DFT results

amorphous SiO$_2$ with 4.1 OH per 100 Å² of surface, (2,4-dimethylpentadienyl)(ethylcyclopentadienyl)ruthenium adsorbed on a full inhibitor layer of trimethoxy(propyl)silane (bound by Si(nPr)(OMe)3 + H* → SiC5H13O2* + CH4O; 2.8 per nm²), less one molecule per cell,, 1.45 nm² cell, gas at 10 Pa | transition-state theory on HSE06-D3(BJ)//r²SCAN+rVV10 (remark: not checked against measurements; one patch of a glass that a learned potential made; the slab has a lower form; with estimated vibrations) | common logarithm of the fraction of sites occupied by the intact molecule at equilibrium at 250 °C, disregarding reactions: -6.9
clean W(110) surface, benzenethiol adsorbed, 1.13 nm² cell, gas at 10 Pa | transition-state theory on optB88-vdW//r²SCAN+rVV10 (remark: not checked against measurements) | common logarithm of the fraction of sites occupied by the intact molecule at equilibrium at 250 °C, disregarding reactions: 0.0
a-Si$_3$N$_4$ with an areal density of 4.3 per nm² for NH$_2$ and 4.3 per nm² for NH, RuO4 adsorbed on a full inhibitor layer of methanesulfonic acid (bound by MeSO3H + NH2* → CH3SO3* + NH3; 3.4 per nm²), less one molecule per cell,, 1.16 nm² cell, gas at 10 Pa | transition-state theory on HSE06-D3(BJ)//r²SCAN+rVV10 (remark: not checked against measurements; one patch of a glass that a learned potential made; the slab has a lower form; with estimated vibrations) | common logarithm of the fraction of sites occupied by the intact molecule at equilibrium at 250 °C, disregarding reactions: -5.8